an O vacancy near the interface of amorphous HfO2 on amorphous InGaZnO4, 1.8 Å into the amorphous HfO2 from interface 2, at a site bonded to 3 Hf
functional: HISS
remark: one site in one model; shallow levels aren't counted; the defect moves or rebonds away from this site; a lower structure may be missing
charge state stable throughout the band gap of amorphous InGaZnO4: 2 e

(Mg, Ti) co-doped layered hexagonal Al0.67Sc0.33N with 2.08% Mg and 2.08% Ti on the cation sites, layers held flat, stress-free, one quasi-random Al30Sc16TiMgN48 cell
functional: GGA-PBEsol
remark: not checked against measurements
ΔE relative to wurtzite: 25.6 meV per formula unit

bare Ru(0001), reaction HfCp(NMe2)3 → Hf(C5H5)(NMe2)2* + NMe2* (HfCp(NMe2)3 = (cyclopentadienyl)tris(dimethylamido)hafnium) at a full inhibitor layer of thiophene (bound by thiophene → C4H4S*; 2.5 per nm²), 1.57 nm² cell
functional: r2SCAN+rVV10
remark: not checked against measurements
ΔE_TS (vs. separated reactants): 1.26 eV
surface reaction barrier starting from the adsorbed state: 2.27 eV
TS energy on the inhibited surface relative to that on the uninhibited surface, each at its best site: 3.75 eV
energy of the adsorbed products relative to the separated reactants: 0.66 eV

interstitial hydrogen close to the interface of nitridated SiO2 on the polar faces of 4H-SiC, 3.5 Å into the amorphous SiO2 from interface 1, the Si face, (0001), of 4H-SiC against nitrided SiO2, bonded to 1 C at charge +1, bonded to 1 Si at charge -1
functional: HSE
remark: one site in one model; its depth differs with its charge; this method missed its lab check
Fermi level above the 4H-SiC VBM at which charge states +1 and -1 have equal formation energy: 2.88 eV
+1/-1 charge-transition level with respect to the 4H-SiC CBM, positive below it: 0.26 eV
(+1/-1) charge transition level above the a-SiO2 VBM: 5.40 eV
E_C − E_t (+1/-1, a-SiO2): 2.07 eV

clean InN (10-10) facet, reaction Si (adatom) + In (top layer) → Si (top layer) + In (adatom) (incorporation of an adatom), 1.61 nm² cell
functional: r2SCAN+rVV10
average bond length between the Si adatom and the host atoms: 2.25 Å
average bond length between Si in the topmost layer and the host atoms: 1.70 Å

amorphous InGaZnO4, O atom (bonded to 2 In and 1 Ga; 3.96 Å from the defect) at an O vacancy holding one H (charge +1; as H on metal; the missing O was bonded to 1 In, 1 Ga and 2 Zn; nearest metals Zn at 2.1 Å, Ga at 2.1 Å, In at 2.1 Å, Zn at 2.3 Å and Zn at 3.3 Å)
functional: HSE06 on r2SCAN geometries
remark: such values missed their lab check; a learned potential made the glass
oxygen-17 quadrupolar coupling C_Q: 4.01 MHz

HF adsorbed on hydroxylated m-HfO2(-111), 2.3 terminal + 2.3 bridging OH nm⁻², coverage 0.76 per nm², intact
functional: RPBE-D3//r2SCAN+rVV10
remark: not checked against measurements; at best metastable, as a reacted form is lower in r2SCAN+rVV10
adsorption energy, negative when adsorption is favourable: -0.44 eV

transition state 2 for aqueous-phase rupture of the Si–O bond by H₂O in a Si(OH)F2-OSi(OH)3 cluster representing SiO2, 3 further explicit waters, in pure water, associative path; at this point: H transfer
functional: B3LYP-D4/C-PCM
Si-O bond distance (bond to the leaving group): 1.651 Å
imaginary frequency (absolute value): 334 cm⁻¹